{"compound": "ZnInVF6", "space_group": "C2", "method": "HSE06 hybrid DFT", "calculated Eg (direct) [eV]": 3.23}
{"compound": "orthorhombic Cs2MnAuSe4", "space_group": "Amm2", "method": "r²SCAN+rVV10", "calculated Eg (direct) [eV]": 1.29, "calculated band gap including spin-orbit coupling [eV]": 1.28}
{"compound": "Li3MnPdO6", "space_group": "C2", "method": "HSE06 hybrid DFT", "calculated Eg (direct) [eV]": 0.45}
{"compound": "TlCaCl3", "space_group": "Cmcm", "method": "r²SCAN+rVV10", "calculated Eg (direct) [eV]": 4.63, "calculated band gap including spin-orbit coupling [eV]": 4.15}
{"compound": "BaAgAlF6", "space_group": "P312", "method": "r2SCAN meta-GGA", "calculated Eg (direct) [eV]": 3.57}
{"compound": "Sr3In2As4", "space_group": "C2/m", "method": "HSE06 hybrid DFT", "calculated Eg (direct) [eV]": 0.97, "calculated band gap including spin-orbit coupling [eV]": 0.69}
{"compound": "Ga2Te3", "space_group": "C2/m", "method": "HSE06 hybrid DFT", "calculated Eg (direct) [eV]": 0.75, "calculated band gap including spin-orbit coupling [eV]": 0.70, "calculated SOC-corrected minimum direct gap [eV]": 0.80, "expt.": "Ga2Te3 (sphalerite type, F-43m): band gap = 1.1 eV"}
{"compound": "trigonal CsNaHgF6", "space_group": "P312", "method": "HSE06 hybrid DFT", "calculated Eg (direct) [eV]": 2.60, "calculated band gap including spin-orbit coupling [eV]": 2.54}